{"formula": "Eu2Si5N8", "sg": "Pmn21", "xc": "r²SCAN", "mean Bader charge (Eu) [e]": 1.49, "mean Bader charge (Si) [e]": 3.19, "mean Bader charge (N) [e]": -2.37}
{"formula": "MgV6O5F19", "sg": "P1", "xc": "r2SCAN+U+rVV10", "mean Bader charge (Mg) [e]": 1.79, "mean Bader charge (V) [e]": 2.43, "mean Bader charge (O) [e]": -0.82, "mean Bader charge (F) [e]": -0.65}
{"formula": "GdFe2GeP", "sg": "I4mm, tetragonal", "xc": "r²SCAN", "mean Bader charge (Gd) [e]": 1.55, "mean Bader charge (Fe) [e]": 0.19, "mean Bader charge (Ge) [e]": -0.77, "mean Bader charge (P) [e]": -1.17}
{"formula": "Cs2AgTaSe4", "sg": "Fddd, orthorhombic", "xc": "r2SCAN+rVV10", "mean Bader charge (Cs) [e]": 0.81, "mean Bader charge (Ag) [e]": 0.22, "mean Bader charge (Ta) [e]": 1.79, "mean Bader charge (Se) [e]": -0.91}
{"formula": "CrSnSe3", "sg": "R-3, rhombohedral", "xc": "r2SCAN+rVV10", "mean Bader charge (Cr) [e]": 1.24, "mean Bader charge (Sn) [e]": 0.93, "mean Bader charge (Se) [e]": -0.72}
{"formula": "Ti4AuZn3", "sg": "Pmma, orthorhombic", "xc": "r²SCAN", "mean Bader charge (Ti) [e]": 1.07, "mean Bader charge (Au) [e]": -1.86, "mean Bader charge (Zn) [e]": -0.81}
{"formula": "Rb2PaNpO6", "sg": "P4/mmm, tetragonal", "xc": "r²SCAN", "mean Bader charge (Rb) [e]": 0.84, "mean Bader charge (Pa) [e]": 2.96, "mean Bader charge (Np) [e]": 2.67, "mean Bader charge (O) [e]": -1.22}
{"formula": "K3Tl3MgBr8", "sg": "R-3m, rhombohedral", "xc": "r2SCAN+rVV10", "mean Bader charge (K) [e]": 0.84, "mean Bader charge (Tl) [e]": 0.68, "mean Bader charge (Mg) [e]": 1.72, "mean Bader charge (Br) [e]": -0.78}
{"formula": "CuSbS", "sg": "Pmn21", "xc": "r²SCAN", "mean Bader charge (Cu) [e]": 0.35, "mean Bader charge (Sb) [e]": 0.47, "mean Bader charge (S) [e]": -0.82}
{"formula": "BaSrNb2O6", "sg": "P4/mmm, tetragonal", "xc": "r²SCAN", "mean Bader charge (Ba) [e]": 1.55, "mean Bader charge (Sr) [e]": 1.64, "mean Bader charge (Nb) [e]": 2.48, "mean Bader charge (O) [e]": -1.36}
{"formula": "CoCr(PO4)2", "sg": "P2_1/m, monoclinic", "xc": "r2SCAN+U", "mean Bader charge (Co) [e]": 1.83, "mean Bader charge (Cr) [e]": 1.98, "mean Bader charge (P) [e]": 3.87, "mean Bader charge (O) [e]": -1.44}
{"formula": "YFeC", "sg": "Imma, orthorhombic", "xc": "r²SCAN", "mean Bader charge (Y) [e]": 1.58, "mean Bader charge (Fe) [e]": 0.11, "mean Bader charge (C) [e]": -1.70}
{"formula": "La2FeSn4", "sg": "Amm2, orthorhombic", "xc": "r²SCAN", "mean Bader charge (La) [e]": 1.43, "mean Bader charge (Fe) [e]": -0.15, "mean Bader charge (Sn) [e]": -0.68}
{"formula": "CuZnP2O7", "sg": "P-1", "xc": "r2SCAN+U", "mean Bader charge (Cu) [e]": 1.35, "mean Bader charge (Zn) [e]": 1.45, "mean Bader charge (P) [e]": 3.89, "mean Bader charge (O) [e]": -1.51}
{"formula": "Y8Sn3Te4Se", "sg": "R-3m", "xc": "r2SCAN+rVV10", "mean Bader charge (Y) [e]": 1.69, "mean Bader charge (Sn) [e]": -2.02, "mean Bader charge (Te) [e]": -1.47, "mean Bader charge (Se) [e]": -1.56}
{"formula": "C28H24HgN2O2S2", "sg": "P-1", "xc": "r2SCAN+rVV10", "mean Bader charge (N) [e]": -1.32, "mean Bader charge (H) [e]": 0.09, "mean Bader charge (Hg) [e]": 0.61, "mean Bader charge (C) [e]": 0.10, "mean Bader charge (O) [e]": -1.26, "mean Bader charge (S) [e]": -0.21}